Formula & System & Functional & Result \\
\hline
product complex of the gas-phase ligand exchange Rh(hfac)(CO)2 + AlH(CH3)2 → RhH(CO)2 + Al(hfac)(CH3)2 & singlet; hfac: hexafluoroacetylacetonate & ωB97X-D3(BJ) & Al–O distance (bond formed in the reaction) 1.88 angstrom; Mayer bond index of the Al-O bond that the reaction creates 1.29 \\
homogeneous gas-phase protolytic reaction between Al(OH)2Cl and H2O producing Al(OH)3 and HCl & - & ωB97X-D3(BJ) & length of the new aluminum–oxygen bond in the first reaction product 1.69 angstrom; MBO(Al–O) for the new bond in the first product 1.23; Hirshfeld stockholder charge on the first product's aluminum atom 0.72 e; r_H–Cl (new bond in product 2) 1.28 angstrom; Mayer's bond order for the new hydrogen-chlorine bond in the second-listed product 0.99 \\
Ta(CH3O)2(CH3)3 + Al(CH3)3 → Ta(CH3O)(CH3)4 + Al(CH3O)(CH3)2 TS (ligand exchange, gas phase) & singlet-state reaction & ωB97X-D3(BJ) & length of the forming Al–O bond 2.83 angstrom; Mayer bond index for the forming Al-O bond 0.05 \\
intermediate in the gas-phase formation of Hf(CH3O)(CH3)3 and Al(CH3O)(CH3)2 from Hf(CH3O)2(CH3)2 and Al(CH3)3 via ligand exchange & total spin 0, having both the existing and the new bonds & ωB97X-D3(BJ) & Al–O distance (bond formed in the reaction) 1.86 angstrom; Mayer bond index of the Al-O bond that the reaction creates 0.53 \\